- vacant O site near the interface of orthorhombic-phase Hf0.5Zr0.5O2(100) on amorphous SiO2, 0.7 Å deep in the o-phase Hf0.5Zr0.5O2, relative to interface 1: HISS (remark: one site in one model; the defect moves or rebonds away from this site; the same calculation in HSE06 missed its lab check) ε(+2/0) − E_VBM (orthorhombic Hf0.5Zr0.5O2) 5.60 eV
- vacant O site near the interface of orthorhombic-phase Hf0.5Zr0.5O2(100) on amorphous Al2O3, 0.1 Å into the orthorhombic Hf0.5Zr0.5O2 from interface 2, at a site bonded to 1 Al + 1 Hf + 1 Zr: HISS (remark: one site in one model; the same calculation in HSE06 missed its lab check) ε(+2/0) − E_VBM (orthorhombic Hf0.5Zr0.5O2) 5.03 eV